Computed values

DFT-PBE run on ordered ZnS0.8Se0.2 (space group I-4, no. 82) finished: lattice constant a = 8.701 Å, lattice constant c = 5.505 Å
DFT-PBE run on Ga3AlO6 (space group Cm) finished: lattice constant a = 12.38 Å, lattice constant b = 3.056 Å, lattice constant c = 5.825 Å
DFT-PBEsol run on ScRuP (space group P-62m, no. 189) finished: lattice constant a = 6.483 Å, lattice constant c = 3.606 Å
DFT-PBEsol run on Ga2AlAs3 (space group Cm, no. 8), bismuth incorporated on the arsenic sublattice (next to 1 Al and 3 Ga), under -1% of biaxial strain in the (001) plane, 1 in 15 finished: lattice constant a = 7.056 Å, lattice constant b = 11.91 Å, lattice constant c = 3.973 Å, mean distance from the doped site to its 4 nearest neighbours = 2.642 Å, change in volume per atom = 1.345 %
DFT-PBEsol run on K3BiO3 (space group P2_13, no. 198), arsenic incorporated on the bismuth sublattice, 1 in 4 finished: lattice constant a = 8.314 Å, mean distance from the doped site to its 3 nearest neighbours = 1.795 Å, change in volume per atom = -1.506 %
DFT-PBE run on Li2HfWO6 (space group R3), Pb substituting for Li (3-fold site), 1 in 8 finished: lattice constant a = 5.359 Å, lattice constant c = 13.90 Å, mean distance from the doped site to its 3 nearest neighbours = 2.367 Å, change in volume per atom = 5.595 %
DFT-PBE run on RuCuAl4 (space group P4/nmm) finished: lattice constant a = 4.128 Å, lattice constant c = 11.66 Å
DFT-PBEsol run on zinc-blende gallium antimonide, tin incorporated on the antimony sublattice, 1 in 16 finished: lattice constant a = 6.110 Å, mean distance from the doped site to its 4 nearest neighbours = 2.604 Å, change in volume per atom = -0.218 %
PBE+D3(BJ) run on ordered In0.5Ga0.5S (space group P6_3mc, no. 186), under +1.5% of biaxial strain in the (0001) plane finished: lattice constant a = 3.777 Å, lattice constant c = 15.72 Å
DFT-PBEsol run on Ag3Cu3Sn2 (space group Pm), In substituting for Sn (site 2 of 2), 12.5% In finished: lattice constant a = 4.885 Å, lattice constant b = 4.444 Å, lattice constant c = 5.917 Å, mean distance from the doped site to its 12 nearest neighbours = 2.870 Å, change in volume per atom = -0.357 %
DFT-PBEsol run on Ir2Pd (space group I4/mmm, no. 139), indium incorporated on the palladium sublattice, under -0.8% of biaxial strain in the (001) plane, 11.1% In finished: lattice constant a = 2.699 Å, lattice constant c = 11.79 Å, mean distance from the doped site to its 12 nearest neighbours = 2.769 Å, change in volume per atom = 1.127 %
DFT-PBE run on Ti4PtAl7 (space group Pmmm, no. 47) finished: lattice constant a = 3.910 Å, lattice constant b = 3.960 Å, lattice constant c = 12.24 Å
DFT-PBEsol run on CsCl-type CsBr (space group Pm-3m), Se substituting for Br, 1 in 16 finished: lattice constant a = 4.249 Å, mean distance from the doped site to its 8 nearest neighbours = 3.690 Å, change in volume per atom = 0.127 %
PBE+D3(BJ) run on Sb2Se2Te (space group C2/m) finished: lattice constant a = 7.124 Å, lattice constant b = 4.111 Å, lattice constant c = 9.830 Å, density = 6.288 g/cm³, mean distance to the nearest neighbour = 2.879 Å, mean distance from Se to its 3 nearest neighbours = 2.816 Å
DFT-PBE run on Li6LaYBi4 (space group P2/m, no. 10) finished: lattice constant a = 7.442 Å, lattice constant b = 4.697 Å, lattice constant c = 8.139 Å
DFT-PBEsol run on Sb4SSe2Te3, nanosheet finished: lattice constant a = 4.092 Å, lattice constant b = 7.067 Å, height between the outermost atoms = 7.286 Å